Calculated properties

* YHfB₄ (space group Immm): r2SCAN meta-GGA EPC constant λ 0.266, average distance an electron travels between collisions at 300 K 16.60 nm
* Ta2NbAsP2 (space group Amm2): r2SCAN meta-GGA (remark: doubtful) EPC constant λ 0.083, average distance an electron travels between collisions at 300 K 23.44 nm
* LaCuGa₂Al (space group Imm2), lattice fixed to that of LaPtGa₂Al: GGA-PBEsol EPC constant λ 0.319, average distance an electron travels between collisions at 300 K 11.67 nm
* RuNi₃Si₈ (space group Pm-3m): r2SCAN meta-GGA EPC constant λ 0.280, average distance an electron travels between collisions at 300 K 14.00 nm
* PdAu₃ (space group Pmm2): GGA-PBEsol EPC constant λ 0.123, average distance an electron travels between collisions at 300 K 35.52 nm
* AgAlSn (space group F-43m): GGA-PBEsol (remark: doubtful: two programs disagree under PBEsol) EPC constant λ 0.632
* ZnCd₂ (space group Fm-3m): r2SCAN meta-GGA EPC constant λ 0.424, average distance an electron travels between collisions at 300 K 15.94 nm
* IrAgCu₂Al₄ (space group Cmm2): r2SCAN meta-GGA EPC constant λ 0.536, average distance an electron travels between collisions at 300 K 5.960 nm
* C54 TiSi2 (space group Fddd), +1.6% biaxial strain in the (100) plane, other dimensions held: r2SCAN meta-GGA EPC constant λ 0.328, average distance an electron travels between collisions at 300 K 10.46 nm
* La₂AuGe (space group Amm2): r2SCAN meta-GGA EPC constant λ 0.587, average distance an electron travels between collisions at 300 K 3.097 nm
* Ti3In (space group Pm-3n): GGA-PBEsol EPC constant λ 0.586, average distance an electron travels between collisions at 300 K 2.185 nm
* LaAu₄Pd (space group F-43m): r2SCAN meta-GGA EPC constant λ 0.858, average distance an electron travels between collisions at 300 K 3.249 nm
* TiVMoRu (space group F-43m): r2SCAN meta-GGA EPC constant λ 0.526, average distance an electron travels between collisions at 300 K 5.890 nm
* WRuRhPt (space group Pmmm): r2SCAN meta-GGA EPC constant λ 0.601, average distance an electron travels between collisions at 300 K 4.471 nm
* RuIr₂ (space group Cmcm): r2SCAN meta-GGA EPC constant λ 0.587, average distance an electron travels between collisions at 300 K 4.996 nm
* ScZr2AgCu2Al3 (space group Amm2): r2SCAN meta-GGA EPC constant λ 0.387, average distance an electron travels between collisions at 300 K 4.129 nm
* AgTi (space group Cmme), lattice fixed to that of MgTi: r2SCAN meta-GGA EPC constant λ 0.934, average distance an electron travels between collisions at 300 K 4.081 nm
* TiGeSi (space group C2/c): GGA-PBEsol EPC constant λ 0.284, average distance an electron travels between collisions at 300 K 11.49 nm
* TiRuAuPt (space group Pmmm), lattice fixed to that of TiRuIrPt: GGA-PBEsol EPC constant λ 0.317, average distance an electron travels between collisions at 300 K 6.251 nm
* Ca₃InO (space group Pm-3m), under 2 GPa: GGA-PBEsol (remark: doubtful) EPC constant λ 0.455
* La₂ScSn₂ (space group Immm), lattice fixed to that of La₂ScGe₂: GGA-PBEsol EPC constant λ 0.323, average distance an electron travels between collisions at 300 K 4.097 nm
* Cu3Al5 (space group Amm2): GGA-PBEsol EPC constant λ 0.384, average distance an electron travels between collisions at 300 K 11.78 nm
* TaGeSi (space group Cmmm): r2SCAN meta-GGA EPC constant λ 0.290, average distance an electron travels between collisions at 300 K 13.51 nm
* TiWCN (space group Pmn21): r2SCAN meta-GGA (remark: doubtful) EPC constant λ 1.018, average distance an electron travels between collisions at 300 K 1.319 nm